First-principles data

Crystal, Symmetry, Case, Method, Remark, Result
"Si(100)-(2×1), with one Cl on each dimer atom", -, "etch step (*Ge)(*Si)(*SiCl)SiCl + HCl(g) → (*Ge)(*SiCl)SiCl2 + *SiH (HCl breaking the Si-Si back bond; Ge in place of one of the site's Si neighbours), 1.18 nm² cell", HSE06-D3(BJ)//r2SCAN+rVV10, r2SCAN+rVV10 missed its lab check on barriers; a higher saddle may lie on the way, "energy barrier from the adsorbed reactants to the transition state 1.73 eV; energy of the transition state with respect to the infinitely separated reactants 1.57 eV; reverse barrier height 1.39 eV; Ea,overall (largest value of later-state energy minus earlier-state energy) 1.73 eV"
the reaction H2* + Cl* → HCl* + H* on Mo(321), -, -, r2SCAN+rVV10//rev-vdW-DF2, not checked against measurements, energy of reaction with all species adsorbed separately 1.78 eV
Mo(CO)6 on an amorphous SiO2 surface with an Si-CH3 density of 4.1 nm⁻², -, "intact molecule, surface coverage 0.69 nm^-2", rev-vdW-DF2//r2SCAN+rVV10, "not checked against measurements; one small patch, and a learned potential made the glass", Ead (negative values indicate attraction to the surface) -0.46 eV
bare amorphous InGaZnO4 substrate, -, "surface O atom (bonded to Ga, and to C of the adsorbate; 0.2 Å below the adsorbate-free surface's top heavy atom) beside intact adsorbed CF2, adsorption density 0.86 nm⁻²", r2SCAN on r2SCAN+rVV10 geometries, "one small patch, and a learned potential made the glass; at best metastable, as a reacted form is lower; a bond of the surface opens", "initial-state Bader charge of O (no core hole) -1.21 e; final-state partial charge on O from Bader analysis, including the charge of the core hole -0.70 e"
isolated V atom on unsupported graphene with a divacancy whose rim has 4 C sites occupied by O, -, TS for passing through the sheet, r2SCAN+rVV10, -, distance of the atom from the monolayer mid-plane 0.00 Å; net atomic charge of V from Bader analysis 1.13 e; d_min(V–O) 1.97 Å; E_def of the sheet 0.55 eV
TiSi2, Fddd, "randomly placed interstitial N atoms, 11.9 per 100 lattice sites", GGA-PBEsol, "a cell changed shape, which a film might not allow", typical dNN(N–N) 2.85 Å; typical distance d(N–Ti) to the closest Ti atom 2.00 Å; typical distance d(N–Si) to the closest Si atom 1.75 Å; typical dNN(Ti–Ti) 3.17 Å; typical distance d(Ti–Si) to the closest Si atom 2.52 Å; typical dNN(Si–Si) 2.49 Å
a-HfO2 (6.7 OH/nm²), -, "reaction Ru(tmm)(CO)3 → Ru(tmm)(CO)2* + CO (Ru(tmm)(CO)3 = tricarbonyl(trimethylenemethane)ruthenium) at a full inhibitor layer of (dimethylamino)trimethylsilane (bound by SiMe3(NMe2) + H* → SiC3H9* + C2H7N; 2.5 per nm²), 1.19 nm² surface unit cell, gas-phase pressure of 10 Pa", transition-state theory on HSE06-D3(BJ)//r2SCAN+rVV10, not checked against measurements; a higher saddle may lie on the way; an unconfirmed saddle; one patch of a glass that a learned potential made; the separated products may be too high; with estimated vibrations, "log10 of the net turnover frequency in s⁻¹ at 150 °C, neglecting competing reactions -28.9; log10 of the net turnover frequency in s⁻¹ at 250 °C, neglecting competing reactions -23.5; log10 of the net turnover frequency in s⁻¹ at 350 °C, neglecting competing reactions -19.8"
adsorbate-free Ru(0001), -, "N atom (in C6H14NSi; bonded to 2 C and Si) of reacted SiH3(NiPr2) (split into C6H14NSi (on Ru) and 3 × H (on Ru)), adsorption density 0.99 nm⁻²", r2SCAN on r2SCAN+rVV10 geometries, other products may be lower, "initial-state Bader charge of N (no core hole) -1.56 e; final-state partial charge on N from Bader analysis, including the charge of the core hole -1.35 e; Bader electron gain ΔN of the adsorbate in response to core ionization (overestimates the transferred charge) 0.78"